Simulation summary

ZnAg$_{4}$Sc$_{5}$ (space group P4/mmm, no. 123) (-4.5% uniaxial strain along [110], other dimensions held) was studied in LDA, where its density of states N(E) averaged over approximately E$_{F}$ ± 0.2 eV equals 0.911 states/eV per atom. Within PBEsol+DMFT, NiCaO$_{2}$ (space group P4/mmm, no. 123) (at 12 GPa) is found to have a largest long-lived d-shell local moment in the paramagnetic state of 1.218 Bohr magnetons, a max. instantaneous d moment of 1.546 Bohr magnetons and a quasi-particle mass in units of the bare band mass of 7.721. Within PBEsol, Y3GeS2 (space group C2/c) (on the lattice of La3GeS2) is found to have a computed electronic band gap of 0.00 eV. HfTi7O16 (space group P1) (+1% uniaxial strain along [001]) was studied in r²SCAN, where its volume per atom equals 11.1 A^3/atom. Within HSE06+BSE, C$_{6}$H$_{12}$N$_{2}$Te$_{4}$ (space group P-1, no. 2) is found to have a lowest direct exciton binding energy of 0.466 eV and an energy of the lowest optically active exciton of 1.129 eV. GeSnC (space group F222, no. 22) was studied in HSE06 (remark: doubtful: it includes the strain energy of another functional's geometry), where its total energy with respect to the I41md-ordered phase equals 3.284 meV per atom. HfLuN$_{2}$ (space group R-3m, no. 166) was studied in PET-OMat-S (machine-learned potential), where its polycrystalline shear modulus in the Voigt-Reuss-Hill approximation equals 154.7 GPa, its isotropic Young's modulus in the Voigt–Reuss–Hill (VRH) scheme equals 374.3 GPa, its elastic tensor component C$_{11}$ equals 411.4 GPa, its elastic tensor component C$_{12}$ equals 108.2 GPa, its elastic tensor component C$_{13}$ equals 121.6 GPa and its elastic tensor component C$_{33}$ equals 405.9 GPa. Y3ScO6 (space group R3) (-0.8% uniaxial strain along [0001]) was studied in r²SCAN, where its average electron effective mass equals 0.74 m_e.